According to r2SCAN, Bi on La's site in hexagonal La2O3 (space group P-3m1) (charge -2) (remark: such values missed their lab check, which had only other elements; metastable, as the same atoms form a lower defect) has an initial-state La 3d binding-energy shift from the perfect crystal (mean over 2 atoms 3.3 Å from the defect's centre) of -0.27 eV, an initial-state La 3d binding-energy shift from the perfect crystal (mean over 2 atoms 3.4 Å from the defect's centre) of -0.04 eV, an initial-state La 3d binding-energy shift from the perfect crystal (mean over 2 atoms 3.8 Å from the defect's centre) of 0.04 eV, an initial-state La 3d binding-energy shift from the perfect crystal (mean over 2 atoms 4.1 Å from the defect's centre) of -0.41 eV, an initial-state La 3d binding-energy shift from the perfect crystal (one atom 4.2 Å from the defect's centre) of -0.35 eV and an initial-state La 3d binding-energy shift from the perfect crystal (mean over 2 atoms 4.6 Å from the defect's centre) of -0.32 eV.